Computed values

With r2SCAN+rVV10, we obtain for polar orthorhombic (Pca21) HfO2 with Y on 6.25% of the cation sites and compensating vacancies on 1.56% of the O sites, with the dopants filling adjacent cation planes in turn, normal to the polar phase's b axis (stress-free, Hf30Y2O63 cell, single domain, axis 1 the long one and 3 along the polarization as counted from fluorite) (remark: not checked against measurements) a piezoelectric charge coefficient (d33) of -2.6 pm/V, a piezoelectric charge coefficient (d31) of -2.3 pm/V, a piezoelectric charge coefficient (d32) of -2.2 pm/V, a piezoelectric charge coefficient (d15) of -2.6 pm/V, a piezoelectric charge coefficient (d24) of 6.3 pm/V and an effective piezoelectric coefficient d33,f of a clamped film along c of -3.99 pm/V.
Calculations on the etch step (*N)SiCl3 + Cl2(g) → *NCl + SiCl4(g) (Cl2 breaking the last Si-N back bond; once the site has reacted with 2 HCl) on Cl/NH-terminated β-Si3N4(0001) (6.0 Cl/nm², 6.0 NH/nm²) (1.50 nm² cell) with transition-state theory on HSE06-D3(BJ)//r2SCAN+rVV10 with a CCSD(T) cluster correction (remark: r2SCAN+rVV10 missed its lab check on barriers; a lower path may exist; includes the strain of a crowded layer) yield a log10 of the forward rate per vacant site (s⁻¹) from the gas at a reactant partial pressure of 1 Torr and 25 °C of -39.0, a log10 of the forward rate per vacant site (s⁻¹) from the gas at a reactant partial pressure of 1 Torr and 250 °C of -21.3, a log10 of the forward rate per vacant site (s⁻¹) from the gas at a reactant partial pressure of 1 Torr and 600 °C of -11.7, a log10(k/s⁻¹) for barrier crossing from the adsorbed state at 25 °C of -32.8 and a log10(k/s⁻¹) for barrier crossing from the adsorbed state at 250 °C of -13.8.
Calculations on a van der Waals heterostructure of monolayer SnS2 on polar monolayer Al2Se3 (α-In2Se3 structure) (1×1 on 1×1 cells, the polar layer strained to fit, the polar layer's dipole towards SnS2, which lies on its fourfold side) with rev-vdW-DF2 (remark: not checked against measurements; rough, as the gap is nearly or fully closed; sensitive to the choice of valence shells) yield a binding energy between the layers of 18.46 meV Å⁻² and a perpendicular distance between facing atomic planes of neighbouring layers of 3.100 Å.
With HSE06 on r2SCAN geometries, we obtain for an O atom (bonded to 2 In and 1 Ga at 1.85 to 2.13 Å) (the lower in coupling of 2 such) in amorphous indium gallium oxide with an atomic In:Ga ratio of 1:1 (defect-free, quenched sample 8) (remark: such values missed their lab check; a learned potential made the glass) a C_Q (e²qQ/h) of ¹⁷O of 5.07 MHz.